First-principles data

formula, space group, case, method, result
K2CuF4, Cmce, bands: r2scan, r2SCAN meta-GGA, W (frontier d band) 0.45 eV; largest hopping integral in the frontier d bands 0.065 eV; electronic dimensionality from the connectivity of the dominant hopping integrals 1; energy spread of the frontier d-orbital levels 0.00 eV
CsCuTe4, "P21/c, no. 14", -, r2SCAN+rVV10, −ΔE_rxn for O2 uptake 3.61 eV per molecule; first-step gravimetric O2 capacity 10.2 %